r2SCAN meta-GGA gives Fe at an interstitial site (Fe(i)) in HZO (HfZrO4) (P21, No. 4) (an ordered alloy) (remark: a lower state may be missing) a local magnetic moment on the Fe atom in charge state +5, within its PAW sphere of 2.32 μ_B, a local magnetic moment on the Fe atom in charge state +4, within its PAW sphere of 1.75 μ_B, a local magnetic moment on the Fe atom in charge state +3, within its PAW sphere of 0.95 μ_B, a local magnetic moment on the Fe atom in charge state +1, within its PAW sphere of 2.78 μ_B and a local magnetic moment on the Fe atom in charge state -1, within its PAW sphere of 1.58 μ_B.